Calculated properties

| formula | space group | case | functional | remark | result | measured |
|---|---|---|---|---|---|---|
| trigonal Ta2SnSiC4 | P3m1 | m/n superlattice, m = 2, n = 2 | PET-MAD-S 1.6 (machine-learned potential) | - | heat of formation 0.2 eV atom⁻¹ | - |
| orthorhombic Ta2NbCrP4 | Pmm2 | m/n superlattice, m = 1, n = 1 | GGA-PBE | - | heat of formation -0.8 eV atom⁻¹ | - |
| TaWCN | P3m1 | 4 + 4 superlattice | PET-OMat-S (machine-learned potential) | - | heat of formation -0.1 eV atom⁻¹ | - |
| Bi2SeTe2 | - | sheet, two layers, turned 180°, Te over Te | HSE06@PBE | - | theoretical direct band gap 1.042 eV | - |
| WS2 | - | sheet, two layers, turned 180°, S over W | LDA | - | EA 4.2 eV | - |
| monoclinic SrCaN | P2/m | m/n superlattice, m = 1, n = 1 | r2SCAN+D3(BJ) | - | density of states N(E) averaged over approximately E_F ± 0.4 eV 0.285 states/eV per atom | - |
| ZrWSn2Se4S4 | C2/m | 1 + 1 superlattice | MS2 | doubtful: it includes the strain energy of another functional's geometry | heat of formation -0.7 eV atom⁻¹ | - |
| hexagonal Co3Ag | P6_3/mmc | - | GGA-PBEsol | - | net magnetic moment μ 1.3 μB/atom | - |
| orthorhombic InGaNAs | Pmm2 | - | GGA-PBE | - | density of states N(E) averaged over approximately E_F ± 0.4 eV 0.216 states/eV per atom | - |
| HfZrS2Se2 | P3m1 | 1 + 1 superlattice | PET-MAD-S 1.6+D3(BJ) (machine-learned potential) | - | compression modulus 34 GPa | - |
| monoclinic PtRuNi2Si4 | Pm | - | GGA-PBE | - | average distance from Si to its 8 nearest neighbors 2.497 Å | - |
| BiSbS3 | - | two-dimensional structure, bilayer, 180° twist, S on top of S | HSEsol | - | theoretical direct band gap 1.337 eV | - |
| Bi2S3 | - | two-dimensional structure, bilayer, parallel stacking, S over S | PBE+D3(BJ) | - | lattice parameter a 3.993 Å; mean NN distance 2.775 Å; thickness between the outermost atoms 16.78 Å; distance between the centres of the two layers 10.13 Å | - |
| wurtzite GaAs | P6_3mc | - | HSE06@PBE | - | theoretical electronic band gap 1.3 eV | GaAs (phase not stated): band gap = 1.4 eV (direct, absorption edge) |
| monoclinic Mg2SnGeO6 | Cm | m/n superlattice, m = 1, n = 1 | SevenNet-l3i5 (machine-learned potential) | - | Voigt–Reuss–Hill shear modulus 46.52 GPa; Young's modulus (Voigt–Reuss–Hill average) 121.8 GPa; highest phonon frequency at q = 0 for the cell used in the calculation 760.2 cm-1 | - |
| trigonal YInAlN3 | P3m1 | - | GGA-PBEsol | - | theoretical electronic band gap 1.5 eV | - |
| hexagonal MoSiC2 | P6_3mc | - | PET-OMat-S (machine-learned potential) | - | single-crystal elastic constant C44 56.22 GPa; highest phonon frequency at q = 0 for the cell used in the calculation 781.8 cm-1 | - |
| hexagonal TaWN2 | P-6m2 | - | GGA-PBEsol | - | theoretical electronic band gap 0.0 eV | - |
| tetragonal ordered Mg0.5Cd0.5Se | I-42d | - | GGA-PBEsol | - | cell volume per atom 27 Å3/atom | - |
| monoclinic Ir2Ni2GeSi3 | Pm | - | GGA-PBEsol | - | density 10.27 g/cm³; mean NN distance 2.344 Å; lattice parameter a 5.395 Å; lattice parameter b 3.332 Å; lattice parameter c 5.926 Å; interaxial angle β in the conventional cell 90.22 ° | - |
| tetragonal Mg2ZnCdO4 | P-4m2 | m/n superlattice, m = 2, n = 2 | GGA-PBEsol | - | cell volume per atom 13 Å3/atom | - |
| orthorhombic KLaTi2O6 | Pmm2 | - | optB88-vdW | doubtful | hole eff. mass (directional harmonic avg.) 1.415 m_0 | - |
| orthorhombic ordered Nb0.5Ta0.5Si2 | F222 | - | WC | - | theoretical electronic band gap 0.0 eV | - |
| ordered GaTe0.5Se0.5 | - | two-dimensional structure, parallel-stacked bilayer, Te on top of Ga | HSE06@PBE | doubtful | IP 5.8 eV | - |